Calculated properties

cubic TiNiAl2 (Fm-3m), at 4.5 GPa
functional: GGA-PBE
remark: doubtful
largest spin moment on one atom: 0.000 μB

tetragonal magnesium ferrite (I4_1/amd), -2.4% uniaxial strain along [100]
functional: PBEsol+U
largest spin moment on one atom: 4.370 μB
measured: MgFe2O4 (spinel, Fd-3m): ordered moment 3.89 μB (for Fe, Fe3+ on tetrahedral A site, 14 mol% Mg on A sites, neutron diffraction)